{"compound": "one excess H2O in molecular or dissociated (2 OH) form in a-InGaZnO4 generated by melt quenching at 3 K/ps", "system": "at a site beside a void where it rests at charge 0 as two hydroxyls, with O bonded to Ga at 1.92 Å, Zn at 1.96 Å, and O bonded to Ga at 1.92 Å, Zn at 2.06 Å, In at 2.28 Å", "method": "HSE06 (relaxed in HSE06)", "remark": "a learned potential made the glass; not checked against measurements, and a related check on crystals missed; one site in one model", "energy as two hydroxyls less that as the whole molecule [eV]": -0.87}